Simulation summary

GW (G₀W₀@HSE06) run on ordered SnMgS0.5Se1.5 [P3m1, trigonal], in the Pb2Mg2SSe3 lattice finished: calculated smallest direct gap = 2.267 eV
r2SCAN run on stannite Cu2ZnGeSe4, (110) plane strained biaxially by +2.25%, remaining dimensions unchanged finished: mean distance to the nearest neighbour = 2.440 Å, shortest distance from Se to its first shell of neighbours = 2.429 Å, longest distance from Se to its first shell of neighbours = 2.526 Å
PBE0-1/3 run on Ba4Au2BiP [Pmmm, orthorhombic] finished: calculated band gap = 1.10 eV
r2SCAN+rVV10 run on IrCo2NiGe4 [Pm, monoclinic] finished: density of states within about 0.2 eV of the Fermi level = 0.409 states/eV per atom